Simulation summary

Task: estimate the HSEsol result for Ba₄Sn₃TeS₁₂ (Pm).
Answer: computed E_gap 1.34 eV

Q: What does r2SCAN+SOC give for Pt₁₂Te₁₅I (R3m)?
A: The DOS near EF (about ±0.4 eV) is 0.351 states/eV per atom.

Task: estimate the r2SCAN result for MgCd4HgTe6 (Cm).
Answer: length of lattice vector a 15.35 Å, b 4.634 Å and c-axis lattice parameter 13.07 Å

Q: What does PBEsol give for a P atom occupying a N lattice site (site 3 of 4) in Y₆ScInN₈ (P2/m) (1 in 16)?
A: The ΔE_sub is 1.94 eV.

Task: estimate the r2SCAN+SOC result for the (100) surface of Ta3Pd (Cmmm) (10.3 Å film).
Answer: DOS near EF (about ±0.2 eV) 0.969 states/eV per atom

Q: What does PBEsol give for a neutral Al-on-Cr antisite in AgCr4AlS8 (F-43m) (28-atom cell) (remark: not the ground state)?
A: The computed occupied-unoccupied gap is 0.051 eV and the computed max. energy gap near EF is 0.351 eV.

Q: What does MACE-MPA-0 (machine-learned potential) give for Pd₇In₃ (C2/m)?
A: The modulus of rigidity (Hill average) is 42.84 GPa, the E_Hill is 115.2 GPa, the polycrystalline Poisson's ratio ν (Hill average) is 0.345, the aggregate compressional wave velocity VP is 4.109 km s⁻¹, the polycrystalline transverse sound velocity is 2.000 km s⁻¹ and the elastic-constant Debye temperature TD is 260.7 K.

Q: What does HSE06 give for Ba4SSe3 (R-3m)?
A: The length of lattice vector a is 4.650 Å, the c-axis lattice parameter is 45.59 Å, the density ρ is 4.774 g/cm3, the average nearest-neighbor distance is 3.280 Å and the shortest interatomic distance d_min is 3.236 Å.

Q: What does vdW-DF-cx give for the (10-11) surface of Sn4Bi2P (R-3m) (3.7 Å film)?
A: The surface formation energy is 0.63 J/m^2.

Q: What does PBEsol give for the (110) surface of BaYAgSe3 (Cmcm) (4.0 Å film)?
A: The computed E_gap is 1.14 eV.

Q: What does PBEsol give for Ag substituting for In in La3RuIn (R3c) (1 in 6)?
A: The ΔE_sub is 0.81 eV.

Task: estimate the r2SCAN result for Pd₇Sn (Fm3̄m).
Answer: DOS near EF (about ±0.4 eV) 1.079 states/eV per atom

Task: estimate the r2SCAN+D3(BJ) result for a N atom occupying an O lattice site (6-fold site) in A-type Y₂O₃ (P3̄m1) (1 in 18).
Answer: total spin magnetic moment of the cell 1 Bohr magnetons

Task: estimate the HSE06 result for the (001) face of Hf₂CrN₃ (I4/mmm) (13.1 Å film).
Answer: magnetic moment per atom 0.53 μ_B/atom

Q: What does HSE12s give for the (010) face of La₂C₂O (C2/c) (6.4 Å film)?
A: The computed E_gap is 0.00 eV.

Q: What does TPSS give for a nanosheet of PtS₂ (Pbca) (1 layer)?
A: The valence band maximum below the vacuum level is 5.67 eV.

Task: estimate the PBEsol result for the (100) face of AuIn₈ (I4/mmm) (19.6 Å film).
Answer: DOS near EF (about ±0.2 eV) 0.397 states/eV per atom

Q: What does PET-MAD-S 1.6 (machine-learned potential) give for Mg8Au3Sn2 (Cmmm)?
A: The V/N is 22.4 A^3/atom.

Q: What does HSE06 give for Zn substituting for Ga (site 2 of 3) in Y2Pt3PdGa4 (C222) (1 in 12)?
A: The DOS near EF (about ±0.4 eV) is 0.418 states/eV per atom.

Q: What does HSE06 give for Cl substituting for O (6-fold site) in Na4NpO5 (I4/m) (1 in 20)?
A: The computed occupied-unoccupied gap is 0.145 eV, the total spin magnetic moment of the cell is 5 Bohr magnetons and the maximum spin magnetic moment on a single atom is 1.771 Bohr magnetons.

Q: What does HSE06 give for a neutral Hg-on-Te antisite (next to 4 Hg) in BeHg3Se2Te2 (Pmm2) (32-atom cell)?
A: The computed max. energy gap near EF is 0.926 eV and the computed occupied-unoccupied gap is 0.926 eV.

Q: What does MEAM (force field) give for the (001) face of FePt₂ (I4/mmm) (5.7 Å film)?
A: The surface formation energy is 2.25 J/m^2.

Task: estimate the r2SCAN result for a neutral vacancy on the Pd sublattice (next to 2 Mg, 8 Pd and 2 Pt) in Mg₂Pt₃Pd₈ (P1̄) (26-atom cell).
Answer: average displacement of first-nearest-neighbor atoms away from the defect site -0.035 Å and maximum host-atom displacement 0.071 Å

Q: What does PBEsol give for VFePt₂ (Pmmn) (remark: doubtful)?
A: The aggregate compressional wave velocity VP is 5.109 km s⁻¹, the polycrystalline transverse sound velocity is 2.797 km s⁻¹ and the elastic-constant Debye temperature TD is 390.5 K.

Q: What does LDA give for the (010) face of Y₂Cu₂Ga (C2/c) (10.8 Å film)?
A: The work function is 2.99 eV.

Q: What does r2SCAN give for AgCdHgAlS₄ (Ama2)?
A: The computed E_gap is 1.16 eV.

Q: What does r2SCAN give for Zr₄IrPt (P4/mcc)?
A: The DOS near EF (about ±0.4 eV) is 1.099 states/eV per atom.

Task: estimate the PET-OMat-S (machine-learned potential) result for a Cu atom occupying a Ni lattice site in BaNiGa₂ (Cmcm) (1 in 8).
Answer: ΔE_sub 0.29 eV

Q: What does SOGGA give for the (11-20) surface of TaW2MoP4 (P-6m2) (8.1 Å film)?
A: The DOS near EF (about ±0.2 eV) is 0.804 states/eV per atom.

Task: estimate the HSEsol result for a neutral Mg antisite on the Sn site in Sr₂Mg₆Sn₃ (P31m) (33-atom cell).
Answer: DOS near EF (about ±0.4 eV) 0.305 states/eV per atom

Task: estimate the r2SCAN result for the (001) face of ordered KTe₀.₅Se₁.₅ (P2₁/c) (18.8 Å film).
Answer: electron affinity χ 3.36 eV

Task: estimate the PET-MAD-S 1.6 (machine-learned potential) result for ordered Mg₀.₄Hg₀.₆Te (F222).
Answer: V/N 34.8 A^3/atom